Simulation summary

crystal	space group	system	theory	(V − V0)/V0 [%]
PbCdS2	P4/mmm	at 6 GPa	DFT-PBE	-8.195